Simulation summary

A C atom (in C8H20N2OTa; bonded to 2 H, N and C; one of 2 alike) of the adsorbed product of the step O-Ta(NtBu)(NEt2)2* + H2O → O-Ta(NtBu)(NEt2)(OH)* + HNEt2 (earlier: Ta(NtBu)(NEt2)3 binds at O-H and loses NEt2 as HNEt2) on hydroxylated hexagonal La2O3(0001) surface at a coverage of 10.0 OH nm⁻² (areal coverage of 0.83 per square nanometer) was studied in HSE06 ΔSCF on r²SCAN+rVV10 geometries (remark: not checked against measurements; one of several forms of this termination; the surface is metastable, as it has a lower form; the product may have lower forms; a little less sure, as it converged slowly), where its core-level C 1s binding-energy shift (relative to C bonded to 2 H, N and C in gaseous Ta(NtBu)(NEt2)3, a mean over 6 such atoms) equals -1.43 eV. A Nb dopant on a Sc site (Nb_{Sc}) in Al7 N8 Sc1 (Cm, no. 8) (ordered alloy) was studied in DD-RSH-CAM, where its ZPL energy for hole capture by the +1 charge state equals 3.51 eV, its relaxation energy for hole capture in charge state +1 equals 0.83 eV, its mean phonon energy ħω for hole capture at q = +1 equals 89 meV, its lower-bound estimate of the Huang–Rhys parameter S for hole trapping in charge state +1 equals 9.3, its classical hole capture barrier (q = +1) equals 2.15 eV and its free-to-bound emission peak (radiative hole capture, initial q = +1) equals 2.68 eV. Within PBEsol ΔSCF on HSE06 geometries, a Zn atom (bonded to 4 O at 1.89 to 2.21 Å; 2.1 Å from the defect's centre; 0.3 Å into the amorphous InGaZn4O7 from the interface) at an O vacancy (charge +2; 0.1 Å into the amorphous Al2O3 from the interface) in a stack of amorphous Al2O3/amorphous InGaZn4O7 heterostructure (remark: atoms' shifts narrowly missed their lab check; one small model of the interface; includes a wider rearrangement of the stack) is found to have a ΔBE (Zn 2p, same atom, with defect minus without) of 1.16 eV, a Zn 2p core-level shift in the initial-state approximation, with respect to the same atom in the absence of the defect of 1.41 eV and a Zn 2p chemical shift due to final-state effects, relative to the same atom in the defect-free system of -0.25 eV. Within RPBE, an ordered alloy with Pd on 1 of 16 Ru sites in Ru (P63/mmc) (neutral Ru15Pd cell of symmetry P-6m2, in tension along [0001], other stresses relaxed) is found to have a Cauchy stress at 12.5% tensile strain of 32.0 GPa, a Cauchy stress at 15% tensile strain of 31.7 GPa and a Cauchy stress at 17.5% tensile strain of 31.0 GPa. Ir thermal ALD on Ir(111) with IrH(PF3)4 as the precursor and NH3 as the co-reactant (doses: 10 Pa for 2 s then 100 Pa for 10 s, with 5 s purges) was studied in a mean-field microkinetic model on rev-vdW-DF2 (worse than guessing on published processes) (remark: this model missed its lab check; no growth of Ir; that may be false, as this functional puts deposition too far uphill), where its net growth per cycle of iridium at a deposition temperature of 300 °C equals 0.011 atoms/nm². Within rev-vdW-DF2, a single Mg atom adsorbed on monolayer 1T-PtSe2 (remark: the same calculation in r2SCAN+rVV10 missed its lab check on barriers) is found to have an adatom migration barrier for hopping in the most favorable direction of 0.211 eV. Within HSE06 ΔSCF, a Hf atom (bonded to 6 O at 1.96 to 2.16 Å; 5.5 Å from the defect's centre; 1.4 Å into the amorphous HfO2 from the SiO2/HfO2 interface nearest the channel's lower face) at interstitial H (charge +1; 1.5 Å into the amorphous SiO2 from the Si/SiO2 interface at the channel's lower face) in a stack of HfO2 on Si(110) with an interfacial SiO2 layer (remark: atoms' shifts narrowly missed their lab check; one small model of the interface; a final state kept from drawing electrons into an empty level; the frozen core made Hf's shifts 21% too large in test molecules) is found to have a hafnium 4f binding energy minus its average over the interior of the amorphous HfO2 lacking the defect of 0.16 eV. Within PBEsol ΔSCF on r²SCAN+rVV10 geometries, a surface Hf atom (bonded to 6 O, and to N of the adsorbate; 1.0 Å below the adsorbate-free surface's top heavy atom) beside intact adsorbed N2H4 on clean monoclinic HfO2(001) slab (areal coverage of 0.95 per square nanometer) (remark: its lab check passed, but had no case like this; the surface is metastable, as it has a lower form; less sure for a transition metal in a compound) is found to have a ΔBE(Hf 4f7/2) vs. the substrate peak of 0.10 eV. Within PBEsol on r²SCAN geometries, one impact of a neutral 25 eV Ne atom on amorphous SiO2 with 1.4 free OH groups per nm² (at normal incidence, lateral offsets 0.34 Å from O (0.6 Å down from the top) and 1.46 Å from Si (1.2 Å down from the top), surface at 0 K) (remark: not checked against measurements; one trajectory, not a mean; a learned potential made the glass) is found to have a post-impact energy of the relaxed slab and all species leaving it, kinetic energy excluded, with respect to the original slab and the isolated projectile of 1.72 eV. The reaction N-Zr(NMe2)3* + NH3 + NH3 → N-Zr(NH2)(NMe2)2* + HNMe2 + NH3 (co-reactant's ligand exchange; following N-H* + Zr(NMe2)4 → N-Zr(NMe2)3* + HNMe2; the grafted Zr is bonded to one NH and one NH2 of the surface) on (0001)-oriented beta-Si3N4 with surface concentrations of 6.0 NH2/nm2 and 6.0 NH/nm2 (lateral cell size 1.50 nm²) was studied in r²SCAN+rVV10, where its highest occupied level of the slab relative to the vacuum level after the reaction and removal of any gaseous product equals -4.31 eV, its energy of the slab's lowest unoccupied state relative to the vacuum level after reaction and removal of any gas-phase product equals -0.72 eV and its change in outward dipole moment per cell from the pre-reaction to the post-reaction surface (any gaseous product removed) equals 0.46 e Å. The reaction Si-O + HF → Si-F + H-O of one molecule with one Si-O bond in amorphous phase of Na2Si2O5 (at one 1.57 Å bond between the attacked Si (bonded to 4 O) and the leaving O (bonded to 1 Si and 3 Na, at 94°, 99° and 127° to the bond), selected for its low transition state) was studied in r²SCAN+rVV10 (remark: a learned potential made the glass; other bonds change too; rough, as the saddle's unstable mode wasn't resolved; the attacked bond doesn't fully break; a higher saddle may lie on the way), where its zero-point correction to E_TS, with the free gas and the empty glass as reference equals 0.08 eV. Within r²SCAN on HSE06 geometries, the Ge–Zr complex (Ge_{Al}–Zr_{Al}) in α-Al2O3 (R-3c, no. 167) (charge -1, spin 1/2, about C3 symmetry, nucleus: Zr with 6 O at 2.01 to 2.18 Å, part of the defect, 2.68 Å from the atom with the most spin) is found to have a ⁹¹Zr quadrupole coupling constant C_Q of -9.99 MHz and a net spin within the atom's Voronoi cell of 0.192 electrons.